## rhombohedral LaScAl2O6 in R32, no. 155
HSE results
calculated minimum vertical band gap: 5.610 eV